Simulation summary

HISS gives LuScAu2O6 (P2/m) (biaxially strained by +4.5% in the (100) plane) a calculated band gap of 2.12 eV.

LDA predicts that Ti2TaAl5 (I4/mmm) has a density of states within about 0.2 eV of the Fermi level of 0.606 states/eV per atom.

In experiments on unstrained AgAlO2 (orthorhombic β, Pna21), the band gap is 2.95 eV. LDA predicts that β-AgAlO2 (biaxially strained by -2.4% in the (001) plane) has a calculated band gap of 0.84 eV.

N12-SX predicts that Ba2CdWO6 (I4/m) (at a pressure of 4 GPa) has a volume of 14.4 Å³ per atom.

HSE predicts that SrLaAg2As2 (P-3m1) (on the lattice of SrLaAg2Sb2) has a density of states within about 0.2 eV of the Fermi level of 0.375 states/eV per atom.

GGA-PBEsol gives Pr2Mn4Si3Ge (Amm2) a volume of 15.7 Å³ per atom.

HSE predicts that AuAlSe2 (P42/m) has a calculated band gap of 3.65 eV.

r²SCAN+rVV10 gives ordered SnSi0.75Ge0.25Se3 (P1) a mean distance from Si to its 4 nearest neighbours of 2.288 Å.

GGA-PBEsol gives BaRh2Sb (R-3m) a resistivity times mean free path, ρλ (mean over directions) of 21.25 10⁻¹⁶ Ω m², a resistivity times mean free path, ρλ (in the basal plane) of 16.09 10⁻¹⁶ Ω m², a Poisson's ratio (Hill average) of 0.332, a longitudinal speed of sound in a polycrystal of 3.598 km/s, a transverse speed of sound in a polycrystal of 1.804 km/s and an elastic Debye temperature of 209.0 K.

HSE predicts that BeCuAgGeS4 (I-4) has a formation energy of -0.53 eV per atom.

GGA-PBEsol gives Mg2Si (P4/nmm) a density of states within about 0.2 eV of the Fermi level of 0.294 states/eV per atom, a Drude plasma energy (mean over directions) of 4.361 eV, a Drude plasma energy (in the basal plane) of 4.862 eV, a Drude plasma energy (along c) of 3.130 eV, a resistivity times mean free path, ρλ (mean over directions) of 18.85 10⁻¹⁶ Ω m² and a resistivity times mean free path, ρλ (in the basal plane) of 15.43 10⁻¹⁶ Ω m².

GGA-PBEsol predicts that YGaN2 (P3m1) (remark: without LO-TO splitting) has a highest zone-center phonon frequency of 629 cm⁻¹.